r2SCAN run on AgMg(SO4)2 [#2] finished: nearest neighbours (S–O) = 1.46 Å, nearest neighbours (Mg–O) = 2.01 Å, nearest neighbours (Ag–O) = 2.08 Å
r2SCAN run on LaTiIr [#129] finished: nearest neighbours (Ti–Ir) = 2.57 Å, nearest neighbours (La–Ir) = 2.96 Å
r2SCAN run on Li2CaPbCl6 [#146] finished: nearest neighbours (Li–Cl) = 2.47 Å, nearest neighbours (Ca–Cl) = 2.75 Å, nearest neighbours (Pb–Cl) = 2.89 Å
r2SCAN run on K3PaSi2O8 [#164] finished: nearest neighbours (Si–O) = 1.57 Å, nearest neighbours (Pa–O) = 2.17 Å, nearest neighbours (K–O) = 2.48 Å
r2SCAN run on Ba2CaCu2ZnO6 [#123] finished: nearest neighbours (Zn–O) = 1.75 Å, nearest neighbours (Cu–O) = 1.93 Å, nearest neighbours (Ca–O) = 2.48 Å, nearest neighbours (Ba–O) = 2.72 Å
r2SCAN run on Sc5Si2Te2 [#64] finished: nearest neighbours (Si–Si) = 2.67 Å, nearest neighbours (Sc–Si) = 2.76 Å, nearest neighbours (Sc–Te) = 2.96 Å
r2SCAN run on Rb3ReBr2F6 [#12] finished: nearest neighbours (Re–F) = 1.87 Å, nearest neighbours (Rb–F) = 2.95 Å, nearest neighbours (Rb–Br) = 3.25 Å
r2SCAN run on Ba2Ni3CuSi2 [#156] finished: nearest neighbours (Ni–Si) = 2.36 Å, nearest neighbours (Cu–Si) = 2.39 Å, nearest neighbours (Ba–Ni) = 3.07 Å
r2SCAN+rVV10 run on NaLiBrCl [P63mc] finished: nearest neighbours (Li–Cl) = 2.25 Å, nearest neighbours (Li–Br) = 2.59 Å, nearest neighbours (Na–Cl) = 2.66 Å
r2SCAN+rVV10 run on CaHfBr6 [#162] finished: nearest neighbours (Hf–Br) = 2.62 Å, nearest neighbours (Ca–Br) = 2.89 Å
r2SCAN run on Cd2OSe [#36] finished: nearest neighbours (Cd–O) = 2.15 Å, nearest neighbours (Cd–Se) = 2.67 Å
r2SCAN run on Sc2RhZn [Pmma] finished: nearest neighbours (Sc–Rh) = 2.75 Å, nearest neighbours (Sc–Zn) = 2.84 Å
r2SCAN run on PdPt3S4 [#84] finished: nearest neighbours (Pd–S) = 2.33 Å, nearest neighbours (Pt–S) = 2.33 Å
r2SCAN+U run on Ca3Mn2O7 [#63] finished: nearest neighbours (Mn–O) = 1.87 Å, nearest neighbours (Ca–O) = 2.28 Å
r2SCAN run on ordered LiTa0.5Nb0.5IrAl [#115] finished: nearest neighbours (Ir–Al) = 2.65 Å, nearest neighbours (Li–Al) = 2.65 Å, nearest neighbours (Li–Nb) = 2.65 Å, nearest neighbours (Ta–Ir) = 2.65 Å
r2SCAN+rVV10 run on SbOF3 [P-1] finished: nearest neighbours (Sb–F) = 1.86 Å, nearest neighbours (Sb–O) = 1.90 Å